First-principles data

When the nearest metal to an H on metal at an O vacancy holding two H (charge +2) in InGaZnO4 (amorphous, low density, 4.75 g/cm³) is calculated with HSE06 ΔSCF on r2SCAN geometries (remark: not checked against measurements; a learned potential made the glass), the scatter (1σ) of the core-level Ga 2p binding-energy shift (over 6 sites where that is Ga) is 0.46 eV.